First-principles data

## α-cristobalite GeO2 [P41212], +3% biaxial strain in the (110) plane
LDA results
energy relative to the unstrained cell: 3.272 meV/atom
mean in-plane stress, positive in tension: 1.255 GPa